Calculated properties

crystal & theory & remark & result \\
\hline
isolated Al(ads) at step B (triangular microfacet) of Au(111) & transition-state theory on r2SCAN+rVV10 & this method missed its lab check on barriers; the adatom is metastable, as it's lower once it enters or rearranges the surface & hopping rate per path for step descent at 25 °C 1.3e+08 s⁻¹; hopping rate per path for step descent at 100 °C 1e+09 s⁻¹; hopping rate per path for step descent at 250 °C 1.1e+10 s⁻¹; hopping rate per path for step descent at 400 °C 4.1e+10 s⁻¹ \\
isolated In adatom at the A step of stepped Al(111) (square microfacet) & transition-state theory on RPBE with r2SCAN+rVV10's prefactor & the same calculation in r2SCAN+rVV10 missed its lab check on barriers & hopping rate per path for step descent at 25 °C 5.1e+09 s⁻¹; hopping rate per path for step descent at 100 °C 1.5e+10 s⁻¹; hopping rate per path for step descent at 250 °C 4.9e+10 s⁻¹ \\
homoepitaxial Ru adatom at the A step of Ru(0001) (square microfacet, Ni in every third edge site) & transition-state theory on RPBE with PBEsol's prefactor & the same calculation in r2SCAN+rVV10 missed its lab check on barriers; functionals disagree on its spin; the added element's arrangement is assumed & hopping rate per path for step descent at 25 °C 0.018 s⁻¹; hopping rate per path for step descent at 100 °C 13 s⁻¹; hopping rate per path for step descent at 250 °C 23000 s⁻¹; hopping rate per path for step descent at 400 °C 1.5e+06 s⁻¹ \\
a single Co adatom at a B step (with a triangular microfacet) of Pd(111) & transition-state theory on RPBE with PBEsol's prefactor & the same calculation in r2SCAN+rVV10 missed its lab check on barriers; the adatom is metastable, as it's lower once it enters or rearranges the surface; the slab's magnetism may be an artefact & hopping rate per path for step descent at 25 °C 480 s⁻¹; hopping rate per path for step descent at 100 °C 45000 s⁻¹; hopping rate per path for step descent at 250 °C 7.8e+06 s⁻¹; hopping rate per path for step descent at 400 °C 1.4e+08 s⁻¹ \\
isolated Ti(ads) at step B (triangular microfacet) of Rh(111) & transition-state theory on PBEsol & the same calculation in r2SCAN+rVV10 missed its lab check on barriers & hopping rate per path for step descent at 25 °C 0.073 s⁻¹; hopping rate per path for step descent at 100 °C 39 s⁻¹; hopping rate per path for step descent at 250 °C 49000 s⁻¹; hopping rate per path for step descent at 400 °C 2.6e+06 s⁻¹ \\
isolated Ta(ads) at step B (triangular microfacet) of Pt(111) & transition-state theory on RPBE with PBEsol's prefactor & the same calculation in r2SCAN+rVV10 missed its lab check on barriers; the adatom is metastable, as it's lower once it enters or rearranges the surface; the program warned about an electronic state & hopping rate per path for step descent at 25 °C 0.013 s⁻¹; hopping rate per path for step descent at 100 °C 9.6 s⁻¹; hopping rate per path for step descent at 250 °C 19000 s⁻¹; hopping rate per path for step descent at 400 °C 1.2e+06 s⁻¹ \\